When acidic W–O hydrolysis (cluster: WO2(OH)-OWO2OH, model for: WO3, etchant: aq. H3O⁺) (4 more waters included explicitly, 1 mol dm⁻³ etchant, proceeds by hydrolysis) is calculated with ωB97M-V/C-PCM//B3LYP-D4 (remark: this method missed its lab check; the change with temperature is unreliable; the vibrations don't confirm a saddle; the metal has fewer neighbors than in many solids, so may react far more easily than its film; the metal may hold too few waters; ωB97M-V's barriers on metals are below measured ones; forms with a further bridge, which can be much lower, were left out), the log10 of the Eyring rate per bond in s⁻¹ (80 °C, 1 mol/L of etchant) is 5.3 and the log10 of the Eyring rate per bond in s⁻¹ (160 °C, 1 mol/L of etchant) is 6.7. We ran DLPNO-CCSD(T)/CBS//B3LYP-D4 plus ωB97M-V/SMD solvation on the reaction of H3O⁺(aq) with the low-k SiOCH model cluster Si(CH3)3-OH that hydrolyzes the Si–O bond (1 M etchant, +3 explicit H2O, direct reaction, no adduct formed) (remark: this method missed its lab check; the change with temperature is unreliable; a lower path may exist; probably too high, as the hydronium must stay beside the bond) and found that its log10 of the Eyring rate per bond in s⁻¹ (80 °C, 1 mol/L of etchant) is 1.2 and its log10 of the Eyring rate per bond in s⁻¹ (160 °C, 1 mol/L of etchant) is 2.1. When the aqueous cleavage of the B-O bond of B(OH)F-OSi(OH)3 (a cluster model of borosilicate glass) by H3PO4 with H3O⁺ (3 further explicit waters, etchant at 1 mol/L, its parts already together, associative path) is calculated with PBE0-D3(BJ)/SMD//B3LYP-D4 (remark: this method missed its lab check; the change with temperature is unreliable), the log10 of the Eyring rate per bond in s⁻¹ (80 °C, 1 mol/L of preassociated etchant) is 3.4 and the log10 of the Eyring rate per bond in s⁻¹ (160 °C, 1 mol/L of preassociated etchant) is 3.3. We ran PBE0-D3(BJ)/SMD//B3LYP-D4 on Si-O scission by HF(aq) + H3O⁺(aq) in SiF3-OTi(OH)3 (Ti silicate cluster) (associative mechanism, 3 additional explicit waters, preformed etchant complex at 1 mol/L) (remark: this method missed its lab check; the change with temperature is unreliable; the metal has fewer neighbors than in many solids, so may react far more easily than its film; the metal may hold too few waters; forms with a further bridge, which can be much lower, were left out) and found that its log10 of the Eyring rate per bond in s⁻¹ (80 °C, 1 mol/L of preassociated etchant) is 6.7. We ran r²SCAN-D4/SMD//B3LYP-D4 on the aqueous cleavage of the Sn-O bond of SnF3-OSn(OH)3 (a cluster model of SnO2) by F⁻ (3 further explicit waters, etchant at 1 mol/L, a path on which the metal first binds the new group) (remark: this method missed its lab check; the change with temperature is unreliable; rough, as its top isn't a saddle; the metal has fewer neighbors than in many solids, so may react far more easily than its film; the metal may hold too few waters; ωB97M-V's barriers on metals are below measured ones; forms with a further bridge, which can be much lower, were left out) and found that its log10 of the Eyring rate per bond in s⁻¹ (80 °C, 1 mol/L of etchant) is 0.8. We ran ωB97M-V/SMD//B3LYP-D4 on aqueous-phase oxidation of the Ge-Ge bond of Ge(SiH3)2(OH)-GeH3 (SiGe cluster model) by PAA (3 additional explicit water molecules, 1 M etchant, single-step oxidation) (remark: this method missed its lab check; ωB97M-V's barriers for Ge and SiGe are far above those from measured etch rates) and found that its log10 of the Eyring rate per bond in s⁻¹ (25 °C, 1 mol/L of etchant) is -8.9 and its log10 of the second-order Eyring rate constant per bond in L mol⁻¹ s⁻¹ (25 °C, dilute limit) is -8.9. When the breaking of the Al-O bond in a cluster model of Al2O3, AlCl2(H2O)-OAl(OH)2(H2O), by aqueous H2O2 along a pathway that preserves the latter's O-O bond (1 M etchant, 3 more waters treated explicitly, bond from the metal to the incoming group forms first) is calculated with r²SCAN-D4/SMD//B3LYP-D4 (remark: this method missed its lab check; the change with temperature is unreliable; the metal has fewer neighbors than in many solids, so may react far more easily than its film; the metal may hold too few waters; ωB97M-V's barriers on metals are below measured ones; forms with a further bridge, which can be much lower, were left out), the log10 of the Eyring rate per bond in s⁻¹ (80 °C, 1 mol/L of etchant) is 5.3. We ran PBE0-D3(BJ)/SMD//B3LYP-D4 on the reaction Ge(GeH3)(OH)2-GeH3 + H2O (Ge-Ge cleavage, aqueous, Ge cluster model) (1 M etchant, no further explicit water, direct path not via an adduct) (remark: this method missed its lab check; the change with temperature is unreliable; ωB97M-V's barriers for Ge and SiGe are far above those from measured etch rates) and found that its log10 of the Eyring rate per bond in s⁻¹ (80 °C, in pure water) is -12.0 and its log10 of the Eyring rate per bond in s⁻¹ (160 °C, in pure water) is -8.2. We ran PBE0-D3(BJ)/SMD//B3LYP-D4 on the aqueous cleavage of the W-O bond of WO2(OH)-OWO2OH (a cluster model of WO3) by HF (3 further explicit waters, etchant at 1 mol/L, a path on which the metal first binds the new group) (remark: this method missed its lab check; the metal has fewer neighbors than in many solids, so may react far more easily than its film; the metal may hold too few waters; ωB97M-V's barriers on metals are below measured ones; forms with a further bridge, which can be much lower, were left out) and found that its log10 of the Eyring rate per bond in s⁻¹ (25 °C, 1 mol/L of etchant) is 5.1. When Si–O bond rupture in SiF3-OH on reaction with H3PO4 in aqueous medium (plus 3 explicit H2O, etchant conc. 1 M, proceeding associatively) is calculated with r²SCAN-D4/SMD//B3LYP-D4 (remark: this method missed its lab check; the change with temperature is unreliable; rough, as its top isn't a saddle), the log10 of the Eyring rate per bond in s⁻¹ (80 °C, 1 mol/L of etchant) is 5.9 and the log10 of the Eyring rate per bond in s⁻¹ (160 °C, 1 mol/L of etchant) is 5.5. We ran r²SCAN-D4/SMD//B3LYP-D4 on acidic In–P hydrolysis (cluster: In(OH)2(H2O)-PH2, model for: InP, etchant: aq. H3O⁺) (6 more waters included explicitly, 1 mol dm⁻³ etchant, proceeds by hydrolysis) (remark: this method missed its lab check; the change with temperature is unreliable; the metal has fewer neighbors than in many solids, so may react far more easily than its film; the metal may hold too few waters; ωB97M-V's barriers on metals are below measured ones) and found that its log10 of the Eyring rate per bond in s⁻¹ (80 °C, 1 mol/L of etchant) is 2.1 and its log10 of the Eyring rate per bond in s⁻¹ (160 °C, 1 mol/L of etchant) is 4.0. When Si-Cl hydrolysis of Si(SiH3)3-Cl by H2O (halogen-etched Si cluster model, aqueous) (1 M etchant, no further explicit water, direct path not via an adduct) is calculated with DLPNO-CCSD(T)/CBS//B3LYP-D4 plus ωB97M-V/SMD solvation (remark: this method missed its lab check; the change with temperature is unreliable), the log10 of the Eyring rate per bond in s⁻¹ (80 °C, in pure water) is -4.8 and the log10 of the Eyring rate per bond in s⁻¹ (160 °C, in pure water) is -2.3. When the Si-Ge bond-breaking step in wet etching of SiGe (modeled by the SiH2(GeH3)-GeH3 cluster) by liquid water (1 further explicit water, in pure water, direct path with no adduct) is calculated with r²SCAN-D4/SMD//B3LYP-D4 (remark: this method missed its lab check; the change with temperature is unreliable; ωB97M-V's barriers for Ge and SiGe are far above those from measured etch rates), the log10 of the Eyring rate per bond in s⁻¹ (80 °C, in pure water) is -8.4 and the log10 of the Eyring rate per bond in s⁻¹ (160 °C, in pure water) is -5.7. We ran PBE0-D3(BJ)/SMD//B3LYP-D4 on the HCl-assisted oxidation by H2O2 in water of the Ge-Si bond in a GeH(SiH3)2-SiH3 cluster representing SiGe (3 additional explicit water molecules, 1 M preassociated etchant, single-step oxidation) (remark: this method missed its lab check; the change with temperature is unreliable; ωB97M-V's barriers for Ge and SiGe are far above those from measured etch rates) and found that its log10 of the Eyring rate per bond in s⁻¹ (80 °C, 1 mol/L of preassociated etchant) is -7.1. We ran PBE0-D3(BJ)/SMD//B3LYP-D4 on Zr–O bond cleavage in ZrF3-OZr(OH)3 (a cluster model of ZrO2) by OH⁻ in aqueous solution (3 more waters included explicitly, 1 mol dm⁻³ etchant, proceeds by hydrolysis) (remark: this method missed its lab check; the change with temperature is unreliable; the metal has fewer neighbors than in many solids, so may react far more easily than its film; the metal may hold too few waters; ωB97M-V's barriers on metals are below measured ones; forms with a further bridge, which can be much lower, were left out) and found that its log10 of the Eyring rate per bond in s⁻¹ (80 °C, 1 mol/L of etchant) is 4.4. When the cleavage of the Si–O bond by H3PO4 in water for the Si(OSiH3)F2-OSiH3 cluster model of SiO2 (1 extra explicit H2O, 1 M etchant, associative mechanism) is calculated with PBE0-D3(BJ)/SMD//B3LYP-D4 (remark: this method missed its lab check; the change with temperature is unreliable), the log10 of the Eyring rate per bond in s⁻¹ (80 °C, 1 mol/L of etchant) is 3.7 and the log10 of the Eyring rate per bond in s⁻¹ (160 °C, 1 mol/L of etchant) is 3.5. When the H3O⁺-promoted hydrolysis of the Si–N bond of the Si3N4 model cluster SiF3-N(SiH3)2 in water (without additional explicit water molecules, etchant 1 mol L⁻¹, associative route) is calculated with r²SCAN-D4/SMD//B3LYP-D4 (remark: this method missed its lab check; the change with temperature is unreliable; with so few waters the barrier may be far off; ωB97M-V's Si-N barriers are far below those from measured etch rates), the log10 of the Eyring rate per bond in s⁻¹ (80 °C, 1 mol/L of etchant) is -1.5 and the log10 of the Eyring rate per bond in s⁻¹ (160 °C, 1 mol/L of etchant) is 0.0. When the aqueous cleavage of the Si-O bond of Si(OH)3-OC2H5 (a cluster model of deposited SiO2) by HF (plus 3 explicit H2O, etchant conc. 1 M, proceeding associatively) is calculated with DLPNO-CCSD(T)/CBS//B3LYP-D4 plus ωB97M-V/SMD solvation (remark: this method missed its lab check; the change with temperature is unreliable), the log10 of the Eyring rate per bond in s⁻¹ (80 °C, 1 mol/L of etchant) is 0.3. When Si-F hydrolysis of Si(SiH3)3-F by H2O (halogen-etched Si cluster model, aqueous) (1 M etchant, no further explicit water, direct path not via an adduct) is calculated with DLPNO-CCSD(T)/CBS//B3LYP-D4 plus ωB97M-V/SMD solvation (remark: this method missed its lab check; the change with temperature is unreliable), the log10 of the Eyring rate per bond in s⁻¹ (80 °C, in pure water) is -8.7 and the log10 of the Eyring rate per bond in s⁻¹ (160 °C, in pure water) is -5.6. We ran r²SCAN-D4/SMD//B3LYP-D4 on aqueous Si-Si bond cleavage of Si(OH)F-Si by F⁻ plus NH4⁺, ten-atom silicon cage capped with H, edge site, as on the (100) face (cluster model) (associative mechanism, 3 additional explicit waters, preformed etchant complex at 1 mol/L) (remark: this method missed its lab check; the change with temperature is unreliable) and found that its log10 of the Eyring rate per bond in s⁻¹ (80 °C, 1 mol/L of preassociated etchant) is 6.9. When the reaction of the F⁻ anion with Sn(OH)3–OSn(OH)3 (model compound for SnO2) that cleaves the Sn–O linkage in water (1 M etchant, 4 more waters treated explicitly, bond from the metal to the incoming group forms first) is calculated with LC-ωPBE-D3(BJ)/SMD//B3LYP-D4 (remark: this method missed its lab check; the metal has fewer neighbors than in many solids, so may react far more easily than its film; the metal may hold too few waters; ωB97M-V's barriers on metals are below measured ones; forms with a further bridge, which can be much lower, were left out), the log10 of the Eyring rate per bond in s⁻¹ (25 °C, 1 mol/L of etchant) is 3.1. We ran ωB97M-V/C-PCM//B3LYP-D4 on the aqueous cleavage of the Si-N bond of Si(OSiH3)2(NH2)-NHSiH3 (a cluster model of silicon oxynitride) by H2F3⁻ (3 further explicit waters, etchant at 1 mol/L, associative path) (remark: this method missed its lab check; the change with temperature is unreliable; probably overstates the barrier, as another protonated group would leave first; ωB97M-V's Si-N barriers are far below those from measured etch rates) and found that its log10 of the Eyring rate per bond in s⁻¹ (80 °C, 1 mol/L of etchant) is 3.5. When the aqueous cleavage of the Si-Si bond of Si(SiH3)(OH)2-SiH3 (a cluster model of silicon) by OH⁻ (no further explicit waters, etchant at 1 mol/L, associative path) is calculated with DLPNO-CCSD(T)/CBS//B3LYP-D4 plus ωB97M-V/SMD solvation (remark: this method missed its lab check; the change with temperature is unreliable; with so few waters the barrier may be far off), the log10 of the Eyring rate per bond in s⁻¹ (80 °C, 1 mol/L of etchant) is 3.9. We ran PBE0-D3(BJ)/SMD//B3LYP-D4 on the aqueous oxidation of the Si-Si bond of SiH(OSiH3)2-SiH3 (a cluster model of silicon's native oxide) by H2O2 with F⁻ (nonconcerted oxidation, 3 additional explicit H₂O, 1 M preformed etchant complex) (remark: this method missed its lab check; the change with temperature is unreliable) and found that its log10 of the Eyring rate per bond in s⁻¹ (80 °C, 1 mol/L of preassociated etchant) is 1.8. We ran r²SCAN-D4/SMD//B3LYP-D4 on the aqueous cleavage of the Ge-O bond of Ge(GeH3)3-OH (a cluster model of germanium) by F⁻ (plus 3 explicit H2O, etchant conc. 1 M, proceeding associatively) (remark: this method missed its lab check; rough, as its top isn't a saddle) and found that its log10 of the Eyring rate per bond in s⁻¹ (25 °C, 1 mol/L of etchant) is 0.0. We ran PBE0-D3(BJ)/SMD//B3LYP-D4 on the Si–O cleavage reaction SiF3–OZr(OH)3 + F⁻ in water (zirconium silicate cluster model) (plus 3 explicit H2O, etchant conc. 1 M, proceeding associatively) (remark: this method missed its lab check; the change with temperature is unreliable; the metal has fewer neighbors than in many solids, so may react far more easily than its film; the metal may hold too few waters; forms with a further bridge, which can be much lower, were left out) and found that its log10 of the Eyring rate per bond in s⁻¹ (80 °C, 1 mol/L of etchant) is 7.1. When the aqueous cleavage of the Si-O bond of Si(OH)2-O in the ring Si(OH)2O(SiH2O)3 (a cluster model of SiO2) by H2PO4⁻ (3 further explicit waters, etchant at 1 mol/L, associative path) is calculated with PBE0-D3(BJ)/SMD//B3LYP-D4 (remark: this method missed its lab check; the change with temperature is unreliable), the log10 of the Eyring rate per bond in s⁻¹ (80 °C, 1 mol/L of etchant) is 1.0 and the log10 of the Eyring rate per bond in s⁻¹ (160 °C, 1 mol/L of etchant) is 1.2. We ran r²SCAN-D4/SMD//B3LYP-D4 on nucleophilic cleavage of the Si–O bond in Si(OH)2F-OH by aqueous F⁻ (plus 3 explicit H2O, etchant conc. 1 M, proceeding associatively) (remark: this method missed its lab check) and found that its log10 of the Eyring rate per bond in s⁻¹ (25 °C, 1 mol/L of etchant) is 1.1. We ran r²SCAN-D4/SMD//B3LYP-D4 on the cleavage of the In–O bond by H3PO4 in water for the InCl2(H2O)-OIn(OH)2(H2O) cluster model of In2O3 (1 M etchant, 3 more waters treated explicitly, bond from the metal to the incoming group forms first) (remark: this method missed its lab check; the change with temperature is unreliable; the metal has fewer neighbors than in many solids, so may react far more easily than its film; the metal may hold too few waters; ωB97M-V's barriers on metals are below measured ones; forms with a further bridge, which can be much lower, were left out) and found that its log10 of the Eyring rate per bond in s⁻¹ (80 °C, 1 mol/L of etchant) is 8.0 and its log10 of the Eyring rate per bond in s⁻¹ (160 °C, 1 mol/L of etchant) is 8.8. We ran PBE0-D3(BJ)/SMD//B3LYP-D4 on the cleavage of the Si–O bond by H3PO4 in water for the Si(OH)2F-OSiH3 cluster model of SiO2 (without additional explicit water molecules, etchant 1 mol L⁻¹, associative route) (remark: this method missed its lab check; the change with temperature is unreliable) and found that its log10 of the Eyring rate per bond in s⁻¹ (80 °C, 1 mol/L of etchant) is 3.0 and its log10 of the Eyring rate per bond in s⁻¹ (160 °C, 1 mol/L of etchant) is 3.1. When oxalic-acid-induced cleavage of the Zn-O bond in the Zn(OH)(H2O)2-OSn(OH)3 cluster model of an In, Ga, Zn or Sn oxide (e.g. IGZO or ITO), in aqueous solution (1 M etchant, 3 more waters treated explicitly, bond from the metal to the incoming group forms first) is calculated with LC-ωPBE-D3(BJ)/SMD//B3LYP-D4 (remark: this method missed its lab check; the change with temperature is unreliable; the metal has fewer neighbors than in many solids, so may react far more easily than its film; the metal may hold too few waters; ωB97M-V's barriers on metals are below measured ones; forms with a further bridge, which can be much lower, were left out), the log10 of the Eyring rate per bond in s⁻¹ (80 °C, 1 mol/L of etchant) is 10.9. When the aqueous cleavage of the Si-Si bond of Si(OH)3-Si(GeH3)3 (a cluster model of SiGe) by OH⁻ (3 further explicit waters, etchant at 1 mol/L, associative path) is calculated with LC-ωPBE-D3(BJ)/SMD//B3LYP-D4 (remark: this method missed its lab check; the change with temperature is unreliable), the log10 of the Eyring rate per bond in s⁻¹ (80 °C, 1 mol/L of etchant) is 4.5.